Compound; System; Method; Remark; Result
otherwise clean Si(001)-(2×1) surface; "reaction SbH* → Sb* + H* (decomposition of an adsorbed fragment; the group's H moves to a surface Si atom that is two bonds from its site) bridging the two atoms of one dimer (Si and Si), 2.36 nm² surface cell"; r2SCAN+rVV10; this method missed its lab check on barriers; "activation energy E_a 0.39 eV; activation energy for the back reaction 0.85 eV"
α-cristobalite SiO2(101) with 4.9 Si-H per nm²; reaction Si-H* + SiMe3(NMe2) → Si-NMe2* + SiHMe3 (SiMe3(NMe2) = (dimethylamino)trimethylsilane), 1.63 nm² cell; optB88-vdW//r2SCAN+rVV10; r2SCAN+rVV10 missed its lab check on barriers; "ΔE‡ (from the adsorbed state) 1.50 eV; E_TS relative to the separated reactants 0.92 eV"